formula  space group  functional  remark  result
Pt2SbTe2  P63/mmc  r2SCAN+D4  -  bulk elastic modulus 63 GPa
BeZn3Si2O8  C2  r²SCAN  -  modulus of elasticity in shear 56 GPa; Young's modulus 150 GPa
AgPd2Al5O10H2  R-3m  r2SCAN, for the best-conducting or the mean polarisation  above a zero of ε1 at 1.54 eV that is too damped to count  energy ħω_pl of the lowest plasma resonance (highest-conductivity or mean polarisation) 23.25 eV
calcite-type GaBO3  -  r2SCAN+rVV10  -  modulus of elasticity in shear 120 GPa; Young's modulus 304 GPa